Computed values

Compound, Space group, Theory, Remark, Magnetic moment per atom [Bohr magnetons per atom]
Zn2Se7, C2, r²SCAN+rVV10, -, 0.0
B2 ScAl, Pm-3m, PBEsol, -, 0.0
Pa7LiAs4S12, P1, r2SCAN, -, 0.0
anti-Ruddlesden-Popper Ca4Sb2O, -, r²SCAN+rVV10, -, 0.0
Bi2Se3, Cm, r²SCAN+rVV10, -, 0.0
LaNi2RuB2, Cccm, r2SCAN, -, 0.0
Li2PdPt, P-6m2, r2SCAN, -, 0.0
K2NiF4-type ZnRb2F4, I4/mmm, r²SCAN+rVV10, -, 0.0
NbHg2S2, Cmc2_1, r²SCAN+rVV10, -, 0.0
ordered Mg0.125Zn0.875, P-6m2, PBEsol, -, 0.0
Tl3Hg2TmNa2, Cmcm, r2SCAN, 4f moments left out, 0.0
W3LaO9, P-3m1, r2SCAN, -, 0.0
Ni4Be3Si, Im-3m, r2SCAN, -, 0.0
AlCuLi, P-62m, PBE, -, 0.0
Ga3Ir2Ti3Li, P-62m, r2SCAN, -, 0.0
LuSr2SbO6, P2_1/c, HSE06, -, 0.0
Pt4PaTh2, P1, r2SCAN, -, 0.0
CuNaO, I4/mmm, r²SCAN+rVV10, -, 0.0
CaB3C2N, Amm2, HSE06, -, 0.0
Ti4O5, I4/m, r2SCAN, -, 0.0
Sr2CuO2Cl2, I4/mmm, r2SCAN, -, 0.0
PdNa2F6, P321, r2SCAN, -, 0.0
AlAg5O2, P-3m1, r2SCAN, -, 0.0
Al2DyLa5, Amm2, r2SCAN, 4f moments left out; the magnetic order is undecided, 0.1